Task: estimate the r²SCAN result for substitutional Sr on the La site (8-fold site) in La5Pb3 in P63/mcm, hexagonal (1 out of 20).
Answer: substitution energy E_sub 0.11 eV

Q: What does GFN1-xTB (tight binding) give for AlAs3Ga2In3P3 in P31m, trigonal?
A: The K0 is 64 GPa.

Q: What does PBEsol give for Ni3O8SiTiZn in R3m, rhombohedral?
A: The net spin moment is 0.43 Bohr magnetons per atom.

Task: estimate the PBEsol result for PdPtSbSn in P3m1, trigonal.
Answer: cell volume per atom 20.1 Å³/atom

Q: What does r²SCAN give for the (100) surface plane of InLa2Ni2 in P4/mbm, tetragonal (thickness t = 11.3 Å)?
A: The density of states within about 0.2 eV of the Fermi energy is 0.770 states/eV per atom.

Q: What does PBEsol give for the (100) surface plane of Al6As2P3Sb in C2, monoclinic (thickness t = 18.0 Å)?
A: The conduction band minimum below the vacuum level is 4.57 eV.

Task: estimate the SevenNet-l3i5 (machine-learned potential) result for CdHg2S3SnTe in I4/mmm, tetragonal.
Answer: formation energy per atom -0.19 eV atom⁻¹

Q: What does PBEsol give for the (110) surface plane of CuIn4 in Ccce, orthorhombic (thickness t = 8.2 Å)?
A: The surface energy per unit area is 0.68 J/m^2.

Task: estimate the PBE result for the (110) surface plane of gamma-cuprous iodide (thickness t = 6.3 Å) (remark: doubtful: it includes the strain energy of another functional's geometry).
Answer: surface energy per unit area 0.03 J/m^2

Task: estimate the SevenNet-0 (machine-learned potential) result for the (110) surface plane of IrNiSi2 in Pmm2, orthorhombic (thickness t = 8.9 Å).
Answer: surface energy per unit area 0.82 J/m^2

Task: estimate the optB88-vdW result for S3TaTeW in P3m1, trigonal.
Answer: shear modulus (VRH average) 31.38 GPa, Hill-averaged Young's modulus 79.19 GPa, elastic stiffness coefficient c11 188.8 GPa, elastic stiffness coefficient c12 50.55 GPa, elastic stiffness coefficient c13 12.77 GPa and elastic stiffness coefficient c33 59.68 GPa

Task: estimate the HSE06@PBE result for a neutral Te vacancy defect (next to 3 Ga) in GaIn3Se2Te2 in P3m1, trigonal (supercell size: 32 atoms).
Answer: calculated width of the largest electronic gap close to EF 0.347 eV and calculated energy separation between the highest filled and lowest empty states 0.347 eV

Q: What does PBE give for the (110) surface plane of Heusler MgNi2Sn (thickness t = 10.8 Å)?
A: The density of states within about 0.2 eV of the Fermi energy is 0.561 states/eV per atom.

Q: What does HSE06 give for cubic gallium mononitride?
A: The calculated band gap is 3.06 eV.
Experiment gives it a band gap of 3.3 eV (cubic).

Q: What does PET-OMat-S (machine-learned potential) give for AlGaIn4N6 in Cm, monoclinic?
A: The cell volume per atom is 14.3 Å³/atom.

Q: What does revTPSS give for Cl6Cs2HgPd in I4/mmm, tetragonal?
A: The calculated band gap is 1.35 eV.

Task: estimate the HSE03 result for a sheet of SnBiSbTe4 in R3m (2 layers) (remark: doubtful).
Answer: conduction band minimum below the vacuum level 4.39 eV

Q: What does PET-OMat-S (machine-learned potential) give for Pt3Au2Ag in Amm2?
A: The formation energy per atom is 0.00 eV atom⁻¹.

Q: What does HSE06@PBE give for BiGaO3 in R32, rhombohedral?
A: The calculated band gap is 2.55 eV.

Task: estimate the PBEsol result for substitutional Si on the Al site in Al4CuRu in I422, tetragonal (1 out of 16).
Answer: unit cell dimension a 5.936 angstrom, c 5.084 angstrom, average distance from the dopant site to its 15 nearest neighbors 2.935 angstrom and lattice volume change on a per-atom basis -0.931 %

Task: estimate the MACE-MPA-0+D3(BJ) (machine-learned potential) result for Cu2GaInO4 in P-3m1, trigonal.
Answer: shear modulus (VRH average) 42.45 GPa, Hill-averaged Young's modulus 115.1 GPa, elastic stiffness coefficient c11 176.7 GPa, elastic stiffness coefficient c12 82.00 GPa, elastic stiffness coefficient c13 94.37 GPa and elastic stiffness coefficient c33 360.4 GPa

Task: estimate the PBEsol result for a neutral Sn vacancy defect (site 1 of 2) in AlLiO6Sn2 in R3, rhombohedral (supercell size: 40 atoms).
Answer: mean outward NN displacement Δr around the defect 0.189 angstrom and largest displacement of a host atom 0.574 angstrom

Task: estimate the LDA result for the (100) surface plane of alpha-potassium hydrogen fluoride (thickness t = 13.7 Å).
Answer: ionisation energy 8.69 eV

Q: What does MACE-MPA-0 (machine-learned potential) give for a neutral B interstitial in La4Sb3 in I-43d, cubic (28-atom supercell, La-rich conditions)?
A: The ΔEf is 1.62 eV.